According to vdW-DF-cx, Co substituting for In in FeIn2S4 in Fd-3m (12.5% Co) has a mean density of states in a window of roughly ±0.4 eV centred on EF of 0.438 states/eV per atom, a spin polarization near EF of -78.29 %, a total spin moment per cell of 16 Bohr magnetons and a largest single-site spin moment (m_max) of 3.293 Bohr magnetons.
At the TPSS level, a neutral Re vacancy in MoReS2Te2 in Imm2 (24-atom cell) shows a mean density of states in a window of roughly ±0.4 eV centred on EF of 0.403 states/eV per atom.
At the PBE level, Sn at the Sb position in pyrite-type platinum diantimonide in Pa-3 (1 of 16 replaced) shows a mean density of states in a window of roughly ±0.4 eV centred on EF of 0.265 states/eV per atom.
At the PBEsol level, a neutral C interstitial in Ti2CO in R-3m (28-atom cell) shows a mean density of states in a window of roughly ±0.4 eV centred on EF of 0.383 states/eV per atom.
According to PBE+D3(BJ), Cl substituting for Se (next to 3 Nb) in NbWSe2Te2 in P3m1 (1 in 8) has a mean density of states in a window of roughly ±0.4 eV centred on EF of 0.346 states/eV per atom.
At the PBEsol level, Zr at the Nb position in TiNbB2 (titanium niobium boride) in Amm2 (1 of 7 replaced) (remark: doubtful: it relaxed to a cell whose proportions differ from the given one's by over 8%) shows a mean density of states in a window of roughly ±0.4 eV centred on EF of 0.454 states/eV per atom.
At the PBE level, Hg at the Ag position in intermetallic Li4AgInSn2 in R-3m (1 of 4 replaced) shows a mean density of states in a window of roughly ±0.4 eV centred on EF of 0.269 states/eV per atom.
According to PBE, ordered Zr0.75Ti0.25Ga0.25Al0.75 in Pm has a mean density of states in a window of roughly ±0.4 eV centred on EF of 0.752 states/eV per atom and a formation energy referenced to the Pmmm phases of Ti4GaAl3 and Zr4GaAl3 of 17.53 meV atom⁻¹.
At the PBE level, BaReO3 (barium rhenium oxide) in Pm-3m (remark: doubtful) shows a mean density of states in a window of roughly ±0.4 eV centred on EF of 0.569 states/eV per atom.
According to PBEsol, Y substituting for La in tetragonal LaC2 in I4/mmm (1 in 8) has a mean density of states in a window of roughly ±0.4 eV centred on EF of 0.318 states/eV per atom.
At the PBEsol level, BaPd2PAs in Cm shows a mean density of states in a window of roughly ±0.4 eV centred on EF of 0.403 states/eV per atom.
According to PBEsol, the neutral Mg vacancy (next to 2 In and 10 Mg) in intermetallic Mg5In in P-62m (36-atom supercell) has a mean density of states in a window of roughly ±0.4 eV centred on EF of 0.358 states/eV per atom.
At the r2SCAN level, Y2PCl3 in P4/mmm (remark: doubtful) shows a mean density of states in a window of roughly ±0.4 eV centred on EF of 0.189 states/eV per atom.
According to PBE, W at the Mo position (site 2 of 2) in Mo3CrN4 (molybdenum chromium nitride) in P-6m2 (1 of 12 replaced) (remark: doubtful) has a mean density of states in a window of roughly ±0.4 eV centred on EF of 0.551 states/eV per atom.
At the PBEsol level, Hf2CO in R-3m shows a mean density of states in a window of roughly ±0.4 eV centred on EF of 0.270 states/eV per atom.
According to vdW-DF2, the neutral C vacancy (site 1 of 4) in Ti4Mo4C5 (titanium molybdenum carbide) in Cm (26-atom supercell) has a mean density of states in a window of roughly ±0.4 eV centred on EF of 0.648 states/eV per atom.